Compound  Space group  Case  Method  Remark  Formation energy [eV]
Mg2 Pt9 Sn1  P4/mmm, no. 123  neutral missing platinum atom (site 1 of 4), 24-atom cell, μi = μi(pure element)  hybrid DFT (HSE06)  doubtful: it includes the strain energy of another functional's geometry  1.20